{"compound": "adsorbed Sb monomer on Si(100)-(2×1) with one Cl at each end of every surface dimer", "method": "transition-state theory on PBEsol with r2SCAN+rVV10's prefactor", "remark": "the same calculation in r2SCAN+rVV10 missed its lab check on barriers; the adatom is metastable, as it's lower once it enters or rearranges the surface; only a scale, as the barrier is under 3 kT", "rate per path of hopping in the easiest direction (25 °C) [s⁻¹]": 2.3e+11, "rate per path of hopping in the easiest direction (100 °C) [s⁻¹]": 2.7e+11, "rate per path of hopping in the easiest direction (250 °C) [s⁻¹]": 3.3e+11, "rate per path of hopping in the easiest direction (400 °C) [s⁻¹]": 3.7e+11}
{"compound": "Nb/W(211) (single adatom)", "method": "transition-state theory on PBEsol", "remark": "the same calculation in r2SCAN+rVV10 missed its lab check on barriers", "rate per path of hopping in the easiest direction (25 °C) [s⁻¹]": 20, "rate per path of hopping in the easiest direction (100 °C) [s⁻¹]": 3400, "rate per path of hopping in the easiest direction (250 °C) [s⁻¹]": 1.2e+06, "rate per path of hopping in the easiest direction (400 °C) [s⁻¹]": 3.1e+07}